First-principles data

W2Re2SeTe7 (Pm) was studied in rev-vdW-DF2, where its formation energy equals -0.06 eV atom⁻¹. Within DFT-LDA, TaZrTi2Si8 (Amm2) (remark: doubtful: it includes the strain energy of another functional's geometry) is found to have a formation energy of -0.62 eV atom⁻¹. ZnMgO2 (P4/nmm) was studied in MACE-MPA-0 (machine-learned potential), where its formation energy equals -1.98 eV atom⁻¹. Within PET-MAD-S 1.6 (machine-learned potential), SnGe3Si12 (Cm) is found to have a formation energy of 0.04 eV atom⁻¹. Within PET-OMat-S (machine-learned potential), HfZrV2Si4 (Pmm2) is found to have a formation energy of -0.44 eV atom⁻¹. In3GaP4 (P-43m) was studied in PBE+D3(BJ), where its formation energy equals -0.24 eV atom⁻¹. In4Ga3P6As (Cm) was studied in DFT (PBEsol), where its formation energy equals -0.27 eV atom⁻¹. SmNiP (P63/mmc) was studied in DFT (PBE), where its formation energy equals -1.20 eV atom⁻¹.